AlGaS2Se (Cmc2_1, #36), under biaxial strain of -0.8% in the (010) plane by vdW-DF-cx (remark: doubtful) -> average electron effective mass 0.51 m_0
KLaZr2O6 (C2/m, #12) by DFT-r2SCAN -> average electron effective mass 0.60 m_0
N (P63/mmc), +2% biaxial strain in the (0001) plane by rev-vdW-DF2 -> average electron effective mass 1.90 m_0
Sr3CaS4 (P4/mmm, #123) by DFT-PBEsol (remark: doubtful) -> average electron effective mass 0.41 m_0
Sn5S2Se2Te (R3m, #160) by DFT-r2SCAN (remark: doubtful: the gap is so narrow that the bands may be inverted) -> average electron effective mass 0.14 m_0
Mg2ZnCdSeTe3 (Pm, #6) by rSCAN -> average electron effective mass 0.16 m_0
Si2H8N2 (P2_1/c, #14) by PBEsol+D3(BJ) -> average electron effective mass 0.67 m_0
Li2CuPS4 (Pc, #7), lattice parameters set to Li2CuSbS4 values by DFT-r2SCAN (remark: doubtful) -> average electron effective mass 1.06 m_0